First-principles data

NbS3-HP (P21/m), r2SCAN structure, axes b < a < c; HSE06 + Boltzmann transport with a constant mean free path (remark: not checked against measurements; without dispersion, so weakly bound layers or chains may lie too far apart); transverse orbital magnetoresistance Δρ/ρ (averaged over three axes, with field times mean free path at 100 T nm): 2.8 %; transverse orbital magnetoresistance Δρ/ρ (averaged over three axes, with field times mean free path at 1000 T nm): 150 %; longitudinal orbital magnetoresistance Δρ/ρ (averaged over three axes, with field times mean free path at 100 T nm): 1.2 %; longitudinal orbital magnetoresistance Δρ/ρ (averaged over three axes, with field times mean free path at 1000 T nm): 31 %